Calculated properties

bare Rh(111) surface, surface Rh atom (bonded to 9 Rh, and to Al of the adsorbate; level with the adsorbate-free surface's top heavy atom) beside intact adsorbed AlMeCl2, coverage 1.01 × 10¹⁴ cm⁻² | PBEsol ΔSCF on r2SCAN+rVV10 geometries (remark: its lab check passed, but had no case like this) | binding energy E_b of the rhodium 3d5/2 level with respect to the Fermi energy after calibration to one experimental line: 306.79 eV | Rh 3d5/2 binding energy shift relative to the substrate peak: -0.43 eV